First-principles data

compound	symmetry	theory	result
trigonal Ca2LaS3	P-3m1	GGA-PBEsol	elastic stiffness constant C33 110.5 GPa; elastic stiffness constant C44 56.51 GPa; ν_VRH 0.246; isotropic aggregate V_P 5.744 km s⁻¹; v_t (polycrystal) 3.334 km s⁻¹; θ_D^el 387.2 K
ikunolite (Bi4S3)	R-3m	GGA-PBEsol	elastic stiffness constant C33 43.00 GPa; elastic stiffness constant C44 28.11 GPa; ν_VRH 0.312; isotropic aggregate V_P 2.881 km s⁻¹; v_t (polycrystal) 1.506 km s⁻¹; θ_D^el 166.5 K
Sn2CSi5	P-42m	HISS	elastic stiffness constant C33 175.2 GPa; elastic stiffness constant C44 79.91 GPa; ν_VRH 0.232; empirically estimated Vickers hardness 9.801 GPa; isotropic aggregate V_P 6.750 km s⁻¹; v_t (polycrystal) 3.990 km s⁻¹
tetragonal Hf2TaMoC4	I4/mmm	GGA-PBEsol	elastic stiffness constant C33 649.3 GPa; elastic stiffness constant C44 182.4 GPa; ν_VRH 0.213; isotropic aggregate V_P 6.785 km s⁻¹; v_t (polycrystal) 4.099 km s⁻¹; θ_D^el 601.3 K